a-HfO2 with an OH site density of 6.7 sites/nm², tricarbonyl(2,3-dimethylbutadiene)ruthenium adsorbed, 1.19 nm² cell by r2SCAN+rVV10 (remark: one patch of a glass that a learned potential made) => shortest O–H distance between the molecule and the surface (O in the molecule, H in the surface) 2.00 angstrom, net Bader charge of the adsorbed molecule -0.02 e
germanium-I, cobalt interstitial, in its lowest form at each charge by r2SCAN => trace of the relaxation volume tensor for q = +1, E_F at the VBM 7.6 Å³, defect relaxation volume in charge state +1 at E_F = E_CBM 15.0 Å³, sensitivity of the defect formation energy to biaxial tensile strain in the (001) plane, charge state +1, electron chemical potential at the VBM -44 meV/%, dE^f/dε under [110] uniaxial tension, charge state +1, E_F = E_V -22 meV/%
cubic yttria (No. 206), sodium atom occupying an yttrium lattice site, on the 8a site with 6 O neighbours at a mean 2.28 Å by r2SCAN with HSE06 band edges + a polaron self-interaction correction (remark: such peaks were too low in GaN) => E_em (radiative e⁻ capture, initial charge -1) 3.01 eV
zincblende gallium(III) arsenide (No. 216), rhenium atom occupying a gallium lattice site, net spin 1 μB at charge +1 and 0 μB at charge 0 by HSE06 (remark: such values missed their lab check) => photoluminescence linewidth at 0 K for recombination of a conduction-band electron with the defect in charge state +1 0.10 eV, FWHM at 0 K of the luminescence from hole capture by a centre of charge 0 0.10 eV
ionizing electron–Ru(CO)3(PF3) collision producing Ru(CO)2(PF3) + CO⁺ + 2e in the gas phase by PBE0-D3(BJ)//ωB97X-D3(BJ) (remark: not checked against measurements) => 0 K thermochemical threshold energy 15.87 eV
nitrided SiO2 on Si(001), Si dangling bond (backed by three Si, a model of the Pb1 centre) near the interface, 0.6 Å into the Si from interface 2, Fermi level at the VBM of Si, against H2 molecules by HISS (remark: one site in one model; not checked against measurements) => formation energy in charge state +1, referenced to the H-passivated site 1.32 eV, formation energy in charge state 0, referenced to the H-passivated site 1.30 eV, formation energy in charge state -1, referenced to the H-passivated site 2.53 eV
T-phase (P42/nmc) ZrO2 (101) film with 6 layers of metal ions and vacuum on both sides, indexed on a 3.6 × 3.6 × 5.2 Å cell, bare, doped with 1 Al for Zr and 1 interstitial H per 45 Å² cell, dopants in the middle layers by LDA on r2SCAN+rVV10 geometries (remark: not checked against measurements; the doped film is only metastable) => energy to incorporate Al from α-Al₂O₃ and H2O while expelling monoclinic ZrO2 1.178 eV per Al, absolute change on doping in the vacuum-level difference between the two faces 0.10 eV
gaseous GeH3(SMe), name: (methanethiolato)germane by CCSD(T)//ωB97X-D3(BJ) (remark: not checked against measurements; the ion is at best metastable) => adiabatic electron affinity (AEA) -0.33 eV, vertical photodetachment energy of the anion 1.22 eV
the gas-phase dissociative electron attachment e⁻ + NbO(OH) → NbO + OH⁻ by r2SCAN-D4//ωB97X-D3(BJ) (remark: not checked against measurements) => 0 K thermochemical threshold energy 3.02 eV
intermediate in the aqueous cleavage of the Ga-P bond of Ga(OH)2(H2O)-PH2 (a cluster model of GaP) by water, no further explicit waters, etchant at 1 mol/L, hydrolysis; at this point: with the bond whole and no new group other than water on the metal by B3LYP-D4/C-PCM => interatomic distance r(Ga-P) for the bond to the departing group 2.455 angstrom
a-SiO2 with an OH site density of 4.1 sites/nm², reaction [C4H9O3P]H* + Hf(MeCp)2Me(OMe) → [C4H9O3P]Hf(MeCp)2(OMe)* + CH4 (Hf(MeCp)2Me(OMe) = methoxo(methyl)bis(methylcyclopentadienyl)hafnium) at a full inhibitor layer of butylphosphonic acid (bound by BuPO3H2 + OH* → PC4H10O3* + H2O; 3.4 per nm²), 1.45 nm² cell by rev-vdW-DF2//r2SCAN+rVV10 (remark: not checked against measurements; a spectator ligand has slipped on or left its metal; one patch of a glass that a learned potential made; the separated products may be too high; the slab has a lower form) => ΔE_rxn (separated reactants → separated products) -1.05 eV
a-In–Ga–Zn–O with cation ratio In:Ga:Zn = 4:1:1, O atom (neighbours Zn at 1.97 Å (which has 4 O), Zn at 2.06 Å (4 O), In at 2.13 Å (6 O), In at 2.14 Å (6 O)), defect-free, quenched sample 3, 1 eV broadening, energy scale calibrated to ZnO's measured peak by r2SCAN with half a core hole (remark: not checked against measurements; a learned potential made the glass) => σ_peak (O K-edge absorption, 1st of 4 peaks) 0.86 Mb, O K-edge XAS intensity at the top of peak 2 of 4 (as a cross section) 1.00 Mb, O K-edge XAS peak height (absolute cross section, 3rd of 4 peaks) 0.88 Mb, photoabsorption cross-section σ at O K-edge peak 4 of 4 0.44 Mb
amorphous In-Ga-Zn oxide (In:Ga:Zn = 5:1:3), In atom (bonded to 6 O; 3.35 Å from the defect) at an O vacancy (charge +2; the missing O was bonded to 1 In, 1 Ga and 2 Zn; nearest metals Zn at 2.0 Å, Zn at 2.3 Å, In at 2.6 Å, Ga at 2.9 Å and Ga at 3.2 Å) by HSE06 on r2SCAN geometries (remark: such values missed their lab check, which had only other elements; a learned potential made the glass; includes a lasting rearrangement of the glass) => nuclear quadrupole interaction constant C_Q(¹¹⁵In) -220 MHz
T-phase (P42/nmc) ZrO2 (100) film with 8 layers of metal ions and vacuum on both sides, indexed on a 3.6 × 3.6 × 5.2 Å cell, at +3% biaxial strain, bare by r2SCAN+rVV10 (remark: not checked against measurements) => in-plane σ_bulk parallel to the 5.36 Å cell edge at the same strain (σ > 0 in tension) 7.76 GPa, bulk stress σ_yy at the same strain (y in-plane and perpendicular to the 5.36 Å cell edge, tension positive) 6.68 GPa, absolute value of the bulk shear stress τ_xy at the film's strain (x along the 5.36 Å lattice vector, z along the film normal) 0.03 GPa
gaseous PBr3, name: phosphorus tribromide by PBE0-D3(BJ)//ωB97X-D3(BJ) (remark: not checked against measurements) => IE_ad 9.18 eV, E(neutral) − E(anion) with both at the neutral equilibrium geometry 0.41 eV, adiabatic electron affinity (AEA) 1.75 eV, vertical photodetachment energy of the anion 3.56 eV
2×1-reconstructed Si(100) slab with both atoms of every dimer singly H-terminated, C atom (in C9H17HfN2; bonded to 3 H and N; one of 4 alike) of the adsorbed product of the step Si-H* + HfCp(NMe2)3 → Si-Hf(C5H5)(NMe2)2* + HNMe2, coverage 0.85 per nm² by PBEsol ΔSCF on r2SCAN+rVV10 geometries (remark: not checked against measurements; the product may have lower forms) => ΔBE(C 1s) vs. C bonded to 3 H and 1 N in HfCp(NMe2)3(g) -0.05 eV
InGaZnO4 quenched into the amorphous state at 3 K ps⁻¹, In atom (bonded to 6 O; to 5 O without the defect; 3.35 Å from the defect) at interstitial H (charge -1; as H on metal; nearest metals Zn at 1.6 Å, In at 1.8 Å, In at 3.4 Å, In at 3.4 Å and Zn at 3.4 Å) by LAK on r2SCAN geometries (remark: such values missed their lab check, which had only other elements; a learned potential made the glass; usually not the lowest form at this charge; includes a lasting rearrangement of the glass) => nuclear quadrupole interaction constant C_Q(¹¹⁵In) 281 MHz
bare NiSi(010), in the setting Pnma, whose b is the shortest axis, C atom (in C4H10Al; bonded to 2 H, C and Al) of reacted AlEt3 (split into C4H10Al (on Ni) and C2H5 (on Si)), coverage 0.89 per nm² by PBEsol ΔSCF on r2SCAN+rVV10 geometries (remark: its lab check passed, but had no case like this; the thin slab distorts; the surface is metastable, as it has a lower form; other products may be lower) => C 1s binding energy (referenced to the Fermi level, calibrated to one measured line) 283.79 eV
the gas-phase dissociation MoO2(NMe2) → MoO2 + NMe2 by ωB97M-V//ωB97X-D3(BJ) (remark: not checked against measurements) => bond dissociation energy (BDE) at 0 K 3.82 eV
a-In–Ga–Zn–O with cation ratio In:Ga:Zn = 1:4:1, O atom (bonded to 1 In and 2 Ga at 1.83 to 2.11 Å), defect-free, quenched sample 2 by r2SCAN with semicore states (remark: such values missed their lab check; a learned potential made the glass) => ¹⁷O C_Q -4.52 MHz
clean (111) facet of Pt, reaction MoO2Cl2 → MoO2Cl* + Cl* at a full inhibitor layer of acetylacetone (enol) (bound by Hacac → C5H7O2* + ½ H2; 2.4 per nm²), less one molecule per cell,, 1.67 nm² cell by rev-vdW-DF2//r2SCAN+rVV10 (remark: not checked against measurements) => TS energy relative to separated reactants -1.40 eV, E_TS − E_IS, with the adsorbed state as initial state (IS) 0.10 eV, shift of the transition-state energy by the inhibitor, inhibited less uninhibited surface, each at its best site -0.31 eV, reaction energy from the separated reactants to the adsorbed products -1.49 eV
titanium disilicide(113) slab (No. 70), outer planes as cut: Ti/Si/Si/Si at depths of 0.0/0.2/0.8/1.0 Å, axes: 4.8 × 8.3 × 8.5 Å by optB88-vdW//rev-vdW-DF2 (remark: not checked against measurements; in this method the crystal is unstable against its neighbouring phases) => surface energy per unit area 2.30 J m-2
tantalum disilicide (No. 180), 0.2 at.% excess Ta by RPBE + transition-state theory with r2SCAN vibrations (remark: the same calculation in r2SCAN missed its lab check on diffusion in compounds; a lower path may exist) => E_a of Si net-transport diffusivity (not tracer) at 300 °C, ⊥ c 1.35 eV, log10 D of Si (D in cm²/s, net transport, not tracer) at 100 °C, perpendicular to the c axis -21.2, log10 D of Si (D in cm²/s, net transport, not tracer) at 300 °C, perpendicular to the c axis -14.8, log10 D of Si (D in cm²/s, net transport, not tracer) at 400 °C, perpendicular to the c axis -13.1
the gas-phase dissociative ionization e⁻ + SnCl2(NH3) → SnCl(NH3)⁺ + Cl + 2 e⁻ by CCSD(T)//ωB97X-D3(BJ) (remark: not checked against measurements) => 0 K thermochemical threshold energy 10.31 eV
gaseous GeO2, name: germanium dioxide by ωB97M-V//ωB97X-D3(BJ) => vertical ionization energy 12.07 eV
monoclinic gallium(III) oxide, fluorine atom occupying an oxygen lattice site adjacent to a carbon atom occupying an oxygen lattice site, charge 0, spin 1/2, on the O site with 3 Ga at a mean 1.91 Å and the O site with 3 Ga at a mean 1.87 Å, about C1 symmetry, nucleus: F with 2 Ga at 1.89 to 2.14 Å, part of the defect, 2.99 Å from the atom with the most spin by HSE06 (remark: this charge is never the stable one; in a test radical the isotropic part was over 25% off the all-electron value) => ¹⁹F isotropic hyperfine interaction A_iso 13.0 MHz, anisotropic hf coupling A_aniso of ¹⁹F (A∥ = A_iso + 2A_aniso) 7.73 MHz
thermal atomic layer deposition of RuSi from sequential pulses of RuF5, SiH4 and H2 on the Ru/Si-terminated (110) surface of CsCl-type RuSi, doses: 10 Pa for 2 s then 100 Pa for 10 s then 100 Pa for 10 s, with 5 s purges by a mean-field microkinetic model on optB88-vdW//rev-vdW-DF2 (worse than guessing on published processes) (remark: this model missed its lab check; some by-products' volatility is assumed; saturation is unsure, as dense layers rebuild the surface; self-limited growth, off the film's composition; the amount may depend on the film's assumed reach) => net Ru growth per cycle at 400 °C 1.3 atoms/nm², net Si growth per cycle at 400 °C 1.9 atoms/nm²
β-silicon carbide, interstitial germanium (Ge(i)) diffusion, path: the lowest for long-range travel, charge 0 by r2SCAN (remark: not checked against measurements) => migration energy ΔE_m 1.93 eV
reaction of SiH(NH2)3 with H2O2 in water to give Si(OH)(NH2)3 and H2O, undissociated molecules at 1 mol/L in pure water, no explicit solvent by PBE0-D3(BJ)/SMD//B3LYP-D4 (remark: checked against only a few measurements) => free energy of reaction ΔG_r (T = 25 °C) -439.7 kJ/mol
Zn at the Ru/TiN coincidence phase boundary, (0001) plane of Ru against the N-terminated (111) plane of TiN, one solute atom per 1.01 nm², matched at 16:13 surface cells, rotated by 13.9°, TiN strained by 0.3% and 0.3% by RPBE (remark: not checked against measurements; an idealized interface, with no sites tried inside the TiN) => ΔE_seg for the most stable segregation site, bulk Ru substitutional reference (negative = attractive) -0.84 eV
Se-site O in free-standing 2H-WSe2 single layer by HSE06 (remark: a lower bound, as the guest's own compounds aren't counted; not checked against measurements) => neutral-state formation energy, W-rich, relative to O2 gas for O -2.33 eV, neutral-state formation energy, Se-rich, relative to O2 gas for O -1.36 eV
gaseous CdI2⁺, doublet, cation of: cadmium diiodide by ωB97X-D3(BJ) => Hirshfeld partial charge on cadmium 0.60 e, lowest Hirshfeld (stockholder) charge at any one iodine centre -0.04 e, highest net charge on an individual iodine atom from Hirshfeld population analysis 0.45 e, Hirshfeld spin population on the Cd atom 0.02, minimum stockholder (Hirshfeld) spin population at an individual I atom 0.01, maximum Hirshfeld N_α − N_β on one I atom 0.97